DFT results

compound & case & functional & remark & q_N (IAO, ground state) [e] \\
\hline
pseudomorphic Al0.25Ga0.75N on GaN(0001) & N atom (bonded to 4 Ga at 1.95 to 2.08 Å; 3.0 Å from the defect's centre; 6.2 Å into the GaN from the interface at the N face (000-1) of GaN) at an N vacancy (charge -1; 6.2 Å into the GaN from the interface at the N face (000-1) of GaN) in a stack & DFT-HSE06 & one small model of the interface; the alloy is an ordered stand-in & -0.83 \\
SiO$_{2}$-covered Si$_{3}$N$_{4}$ & N atom (bonded to 1 N at 1.49 Å, 2 Si at 1.81 to 1.88 Å and 1 Al at 1.97 Å; bonded to the added Al; 2.7 Å into the amorphous Si3N4 from the interface) at a Si dangling bond (backed by three N) with Al in place of the Si (charge +2; 1.4 Å into the amorphous Si3N4 from the interface) in a stack & DFT-HSE06 & one small model of the interface; atoms move off their sites & -0.69 \\